Simulation summary

| Compound | Case | Method | Remark | ΔH(298 K) relative to separated reactants [kJ/mol] |
|---|---|---|---|---|
| reactant complex of the gas-phase abstraction Mo(PhMe)2 + CH3 → Mo(cyclo[C(CH2)CHCHCHCHCH])(PhMe) + CH4 | multiplicity: doublet | r²SCAN-D4//ωB97X-D3(BJ) | not checked against measurements | -4.5 |